Sc<sub>2</sub>CaS<sub>4</sub> (No. 62), evaluated at temperature T = 300 K | r2SCAN | lattice thermal conductivity (κ<sub>l</sub>) along [100] 2.0 W m-1 K-1 | LTC along the b-axis 5.5 W m-1 K-1 | lattice part of the thermal conductivity along c 2.8 W m-1 K-1
Ga<sub>2</sub>Na<sub>2</sub>GeS<sub>6</sub> (No. 43), p-type conduction | r²SCAN+SOC | maximum power factor per unit relaxation time (PF/τ) at room temperature 5.7 ×10¹⁰ W/(m K² s) | maximum power factor per unit relaxation time (PF/τ) at 600 K 9.1 ×10¹⁰ W/(m K² s) | maximum power factor per unit relaxation time (PF/τ) at 900 K 11 ×10¹⁰ W/(m K² s)